Calculated properties

Li2LaAlO4 (space group I-42m) by HSE06 → lowest ω_opt(Γ) (< 0 if imaginary) 176.3 1/cm
PbCd2Te3 (space group No. 9) by mTASK → directionally averaged hole effective mass (harmonic mean) 0.785 m0
Nb2CoAl8 (space group No. 123) by HSE06 → density of states within about 0.4 eV of the Fermi energy 0.396 states/eV per atom
Mo2CGe (space group No. 160) by SevenNet-0 (machine-learned potential) → atomic volume 13.4 Å^3/atom
TaRhNiCu (space group I-4m2) by PBEsol (remark: without LO-TO splitting) → ω_max(Γ) 234 1/cm
BiSb3Nb4O16 (space group P1) by r2SCAN → mean Sb–neighbor distance (6 nearest neighbors) 2.411 Å
Rb2ThBr2I4 (space group C2/m) by PET-MAD-S 1.6 (machine-learned potential) (remark: without LO-TO splitting) → ω_max(Γ) 182 1/cm
CuNiSn4 (space group No. 123) by SevenNet-0 (machine-learned potential) → atomic volume 22.0 Å^3/atom
RuPt2CuAl2 (space group No. 115) by HSE06 → atomic volume 16.6 Å^3/atom
ZrRuS (space group No. 216) by r2SCAN (remark: without LO-TO splitting) → ω_max(Γ) 233 1/cm
Mn2Fe2Ni (space group No. 107), under uniaxial strain of -0.5% in the [001] direction by r²SCAN+rVV10 → density of states within about 0.2 eV of the Fermi energy 0.586 states/eV per atom, spin polarization around the Fermi energy -52.12 %, largest local spin magnetic moment μ_spin 3.854 Bohr magnetons
CsBaBr3 (space group No. 140) by r2SCAN (remark: doubtful) → directionally averaged hole effective mass (harmonic mean) 1.928 m0
ZrPt3S8 (space group P-3m1) by r²SCAN+D3(BJ) (remark: doubtful) → directionally averaged hole effective mass (harmonic mean) 2.011 m0
NiInCu2 (space group No. 119) by r2SCAN → density of states within about 0.2 eV of the Fermi energy 0.438 states/eV per atom, mean Fermi velocity ⟨vF⟩ 7.502 10⁵ m/s, directionally averaged bare plasma frequency 7.339 eV, in-plane Drude plasma frequency 6.994 eV, c-axis Drude plasma frequency 7.985 eV, orientation-averaged ρλ product 7.475 10⁻¹⁶ Ω m²
Hg2Zn3S2Te3 (space group No. 160), +0.5% equibiaxial strain in (10-10) by r²SCAN+rVV10 → atomic volume 27.1 Å^3/atom
Sr3SSe2 (space group No. 71) by PET-OMat-S (machine-learned potential) → E_form -2.09 eV atom⁻¹
MgHfN2 (space group R-3m) by LAK → calculated E_gap 1.88 eV
Sn2PbSi5 (space group Cm) by HSE06 → atomic volume 25.6 Å^3/atom
Hf3SnO8 (space group No. 12) by r2SCAN (remark: without LO-TO splitting) → ω_max(Γ) 789 1/cm
Cu2HgGeSSe3 (space group No. 8) by HSE06 → calculated E_gap 0.67 eV
ZrAu2Al (space group No. 225) by SCAN → E_form -0.80 eV atom⁻¹
GaCl (space group No. 12) by optPBE-vdW (remark: without LO-TO splitting) → ω_max(Γ) 298 1/cm
BaMgB2O5 (space group No. 5), biaxially strained by +1% in the (100) plane, cell otherwise fixed by HSE12s → lowest ω_opt(Γ) (< 0 if imaginary) 98.23 1/cm
Cd7Se3Te4 (space group R3m) by rMS-RPBEl → calculated E_gap 0.44 eV